Within r²SCAN+rVV10, the reaction Ta-N + HCl → Ta-Cl + H-N of one molecule with one Ta-N bond in vitreous Ta3N5 (reacting bond 1.94 Å, picked for a low product, attacked Ta CN(N) = 5, leaving N CN(Ta) = 3, angles to the bond 100°/102°, in the product) (remark: a learned potential made the glass; other bonds change too; the molecule falls apart with no barrier; the attacked bond doesn't fully break) is found to have an interatomic distance from the attacked Ta center to the leaving-group N of 2.05 angstrom, a distance between the attacked Ta and the Cl of the molecule of 3.06 angstrom, a separation between the incoming molecule's Cl and the transferred H of 2.98 angstrom and a N(leaving)–H(transferred) distance of 1.02 angstrom.